DFT results

Crystal; Symmetry; Theory; Hole mass (harmonic mean over directions) [m_e]
orthorhombic InGaAl₂Sb₄; Amm2; TASK; 0.161